Calculated properties

tetragonal titanium copper hydride Ti2CuH2 (space group I4/mmm), (100) face, 4.7 Å thick film
functional: r²SCAN+rVV10
surface energy γ: 2.21 J m-2

hexagonal HoH3O3, (0001) face, 3.5 Å thick film
functional: DFT-PBEsol
surface energy γ: 0.29 J m-2

cubic iron (Fe) (space group Fm-3m), (001) face, 10.2 Å thick film
functional: PET-OMat-S (machine-learned potential)
surface energy γ: 2.54 J m-2
experimental value: Fe (Im-3m): mean surface energy = 1.95 J/m² (in ultra high vacuum or helium)

PtTe5 (space group P2/m), (100) surface, 20.4 Å film
functional: DFT (r2SCAN)
surface energy γ: 0.25 J m-2

TaPt3Ni (space group C2/c), (001) surface, 8.9 Å film
functional: DFT (r2SCAN)
surface energy γ: 2.12 J m-2

CaY5Ru4 (space group P4/mmm), (101) surface, 10.0 Å film
functional: rMS-RPBEl
remark: doubtful: it includes the strain energy of another functional's geometry
surface energy γ: 1.58 J m-2

hexagonal titanium nickel germanide TiNi6Ge6 (space group P6/mmm), (10-11) face, 3.8 Å thick film
functional: DFT-PBEsol
surface energy γ: 1.54 J m-2

BaIr2BAs (space group I4mm), (100) surface, 6.0 Å film
functional: DFT (r2SCAN)
surface energy γ: 1.34 J m-2

orthorhombic V-Ru-Zn compound V5Ru6Zn (space group Cmmm), (010) face, 18.9 Å thick film
functional: PET-MAD-S 1.6 (machine-learned potential)
surface energy γ: 2.69 J m-2

cubic rhodium platinum germanide RhPtGe (space group F-43m), (110) face, 8.1 Å thick film
functional: DFT-PBEsol
surface energy γ: 1.79 J m-2

rhombohedral scandium vanadium oxide ScVO3 (space group R-3), (11-20) face, 5.1 Å thick film
functional: DFT (r2SCAN)
surface energy γ: 1.51 J m-2

trigonal Li-Ba-Sr-Bi compound Li2BaSrBi2 (space group P-3m1), (11-20) face, 4.9 Å thick film
functional: hybrid DFT (HSE06)
surface energy γ: 0.53 J m-2